Crystal, Symmetry, Case, Functional, Remark, Result
α-PbO2-type TiO2 with 1 Y and 1 Sb both substituting for Ti per 16 formula units, -, "energetically preferred among sampled configurations, mechanically free, P1 structure", r²SCAN+rVV10, not checked against measurements; the α-PbO2-type cell's phonons weren't tested, "smallest of the lattice parameters a, b and c 4.594 Å; middle value of the three lattice constants 4.943 Å; maximum cell edge length, max(a, b, c) 5.530 Å; volume per f.u. 31.39 Å^3; Δr_max from ideal atomic positions 0.33 Å"
Mo, "Im-3m, cubic", "iodine atoms randomly occupying molybdenum lattice sites, concentration of 6.0 per 100 host sites", PBEsol, -, "r.m.s. atomic displacement √⟨u²⟩ relative to the lattice sites 0.07 Å; largest eigenvalue of the strain tensor relative to the volume-matched perfect crystal, in any cell, accurate to within 2 points 0.2 %"